4H-silicon carbide, vanadium incorporated on the C sublattice, 4H phase, V displaced from the quasi-cubic C site into an interstitial-vacancy-like geometry, +3 charge state, 1×10²⁰ defects per cm³, without phonon-electron scattering, isotropic average by r²SCAN + T-matrix and Boltzmann transport (remark: this method missed its lab check on dopants that give free carriers) → lattice thermal conductivity at 300 K (with only the defect's mass change) 252 W/(m K)
wurtzite AlN in P63mc, interstitial O, neutral, 1e20 defects/cm³ by HSE06 (partly with r²SCAN force constants) + T-matrix and Boltzmann transport (remark: the same calculation in r2SCAN missed its lab check) → lattice thermal conductivity at 300 K (perpendicular to c) 195 W/(m K), lattice thermal conductivity at 300 K (along c) 175 W/(m K)